When full-Heusler TiFe<sub>2</sub>Ge [Fm-3m, #225] is calculated with DFT-LDA, the G<sub>Hill</sub> is 141.1 GPa, the Hill-averaged Young's modulus is 356.7 GPa, the c<sub>11</sub> is 440.9 GPa, the c<sub>12</sub> is 157.2 GPa, the c<sub>44</sub> is 140.7 GPa and the Hill-averaged Poisson ratio is 0.264.

When Ag<sub>5</sub>Sn<sub>4</sub> [I4/mmm, #139] is calculated with PET-OMAD-S (machine-learned potential), the G<sub>Hill</sub> is 4.76 GPa, the Hill-averaged Young's modulus is 13.98 GPa, the Hill-averaged Poisson ratio is 0.468, the isotropic aggregate V<sub>P</sub> is 2.935 km s⁻¹, the v<sub>t</sub> (polycrystal) is 0.719 km s⁻¹ and the θ<sub>D</sub> from the mean sound velocity is 89.57 K.

We ran MACE-MPA-0 (machine-learned potential) on L12 NbRu<sub>3</sub> [Pm-3m, #221] and found that its G<sub>Hill</sub> is 98.31 GPa, its Hill-averaged Young's modulus is 260.5 GPa, its c<sub>11</sub> is 343.3 GPa, its c<sub>12</sub> is 200.2 GPa, its c<sub>44</sub> is 121.6 GPa and its Hill-averaged Poisson ratio is 0.325.

We ran SevenNet-0 (machine-learned potential) on Ni2CuIn4 [R-3m] (on the lattice of Ni2AuIn4) and found that its G<sub>Hill</sub> is 17.84 GPa, its Hill-averaged Young's modulus is 48.83 GPa, its c<sub>11</sub> is 81.70 GPa, its c<sub>12</sub> is 51.42 GPa, its c<sub>13</sub> is 52.15 GPa and its c<sub>33</sub> is 83.18 GPa.

When Zr<sub>2</sub>CdN [Cmcm, #63] (same cell size and shape as Zr<sub>2</sub>ZnN) is calculated with MACE-MPA-0 (machine-learned potential), the G<sub>Hill</sub> is 91.57 GPa, the Hill-averaged Young's modulus is 241.0 GPa, the Hill-averaged Poisson ratio is 0.316, the isotropic aggregate V<sub>P</sub> is 6.460 km s⁻¹, the v<sub>t</sub> (polycrystal) is 3.350 km s⁻¹ and the θ<sub>D</sub> from the mean sound velocity is 445.7 K.

When RuFeCo<sub>4</sub> [Pmmm, #47] is calculated with SevenNet-0 (machine-learned potential), the G<sub>Hill</sub> is 81.47 GPa, the Hill-averaged Young's modulus is 220.6 GPa, the Hill-averaged Poisson ratio is 0.354, the isotropic aggregate V<sub>P</sub> is 6.079 km s⁻¹, the v<sub>t</sub> (polycrystal) is 2.890 km s⁻¹ and the θ<sub>D</sub> from the mean sound velocity is 433.4 K.

We ran EAM (force field) on Fe7Pt9 [I4/mmm] (remark: not the ground state; doubtful: it relaxed to a cell whose proportions differ from the given one's by over 8%) and found that its G<sub>Hill</sub> is 62.26 GPa, its Hill-averaged Young's modulus is 171.2 GPa, its c<sub>11</sub> is 280.5 GPa, its c<sub>12</sub> is 204.4 GPa, its c<sub>13</sub> is 205.1 GPa and its c<sub>33</sub> is 264.0 GPa.

When MnBi<sub>2</sub>O<sub>6</sub> [P-31m, #162] is calculated with PET-OMat-S (machine-learned potential) (remark: not the ground state), the G<sub>Hill</sub> is 42.02 GPa, the Hill-averaged Young's modulus is 109.0 GPa, the c<sub>11</sub> is 191.8 GPa, the c<sub>12</sub> is 99.07 GPa, the c<sub>13</sub> is 49.81 GPa and the c<sub>33</sub> is 97.63 GPa.

We ran rev-vdW-DF2 on ZrSn2Se6 [P-3m1] and found that its G<sub>Hill</sub> is 19.55 GPa, its Hill-averaged Young's modulus is 48.87 GPa, its c<sub>11</sub> is 103.1 GPa, its c<sub>12</sub> is 25.88 GPa and its c<sub>13</sub> is 13.36 GPa.

When HfTa<sub>2</sub>VC<sub>3</sub> [R3m, #160] is calculated with MACE-MPA-0 (machine-learned potential), the G<sub>Hill</sub> is 105.1 GPa, the Hill-averaged Young's modulus is 277.3 GPa, the c<sub>11</sub> is 486.7 GPa, the c<sub>12</sub> is 162.1 GPa, the c<sub>13</sub> is 150.3 GPa and the c<sub>33</sub> is 403.4 GPa.

When La<sub>2</sub>PtNi<sub>3</sub> [R-3m, #166] (same cell size and shape as Ca<sub>2</sub>PtNi<sub>3</sub>) is calculated with MACE-MPA-0 (machine-learned potential), the G<sub>Hill</sub> is 41.80 GPa, the Hill-averaged Young's modulus is 115.0 GPa, the c<sub>11</sub> is 226.7 GPa, the c<sub>12</sub> is 132.0 GPa, the c<sub>13</sub> is 117.6 GPa and the c<sub>33</sub> is 205.0 GPa.

We ran SevenNet-l3i5 (machine-learned potential) on CdTiTeO<sub>6</sub> [P-31c, #163] and found that its G<sub>Hill</sub> is 40.07 GPa, its Hill-averaged Young's modulus is 106.5 GPa, its maximum zone-centre phonon frequency ω<sub>max</sub> of the modelled cell is 649.5 1/cm, its total energy with respect to the P312-ordered phase is -1.042 meV/atom, its Hill-averaged Poisson ratio is 0.329 and its isotropic aggregate V<sub>P</sub> is 5.342 km s⁻¹.

When KNbS3 [Amm2] is calculated with DFT (PBEsol), the G<sub>Hill</sub> is 18.69 GPa, the Hill-averaged Young's modulus is 49.39 GPa, the Hill-averaged Poisson ratio is 0.322, the isotropic aggregate V<sub>P</sub> is 4.665 km s⁻¹, the v<sub>t</sub> (polycrystal) is 2.393 km s⁻¹ and the θ<sub>D</sub> from the mean sound velocity is 279.7 K.

When LaRuSnSi [P2<sub>1</sub>/m, #11] is calculated with MACE-MPA-0 (machine-learned potential), the G<sub>Hill</sub> is 38.83 GPa, the Hill-averaged Young's modulus is 101.8 GPa, the Hill-averaged Poisson ratio is 0.312, the isotropic aggregate V<sub>P</sub> is 4.396 km s⁻¹, the v<sub>t</sub> (polycrystal) is 2.300 km s⁻¹ and the θ<sub>D</sub> from the mean sound velocity is 273.9 K.

When In3PAs2 [I-4m2] is calculated with SevenNet-0+D3(BJ) (machine-learned potential), the G<sub>Hill</sub> is 21.78 GPa, the Hill-averaged Young's modulus is 57.88 GPa, the c<sub>11</sub> is 88.89 GPa, the c<sub>12</sub> is 37.22 GPa, the c<sub>13</sub> is 44.51 GPa and the c<sub>33</sub> is 76.94 GPa.

We ran PET-OMat-S (machine-learned potential) on PdGe<sub>4</sub> [P3<sub>1</sub>21, #152] and found that its G<sub>Hill</sub> is 20.43 GPa, its Hill-averaged Young's modulus is 56.34 GPa, its c<sub>11</sub> is 103.5 GPa, its c<sub>12</sub> is 74.73 GPa, its c<sub>13</sub> is 56.73 GPa and its c<sub>33</sub> is 114.4 GPa.